Calculated properties

Formula; Case; Method; Remark; Result
atomic B adsorbed on Rh(111) precovered with 13.9 F per nm²; 1.01 nm² cell; rev-vdW-DF2; -; "net Bader charge on the adsorbate 0.57 e; work function change on adsorption -0.15 eV; highest harmonic wavenumber of the adsorbate 564 cm-1"
NH2 adsorbed on amorphous SiO2 with 4.1 F per nm²; coverage 0.69 per nm², intact; r2SCAN+rVV10; "one small patch, and a learned potential made the glass; the surface is metastable, as it has a lower form"; "net Bader charge on the adsorbate 0.00 e; vacuum level shift on adsorption -0.72 eV; magnitude of the adsorbate's Hirshfeld spin moment 0.89 μB"
adsorbed SiCl2I on Si-terminated NbSi2(10-12); -; rev-vdW-DF2; -; "net Bader charge on the adsorbate -0.46 e; work function change on adsorption (one adsorbate per 1.53 nm²) 0.19 eV; highest harmonic wavenumber of the adsorbate 476 cm-1"
Nb(NMe2)5 adsorbed on bare Cu(111); coverage 0.67 per nm², intact; r2SCAN+rVV10; -; "net Bader charge on the adsorbate 0.06 e; work function change on adsorption -1.06 eV"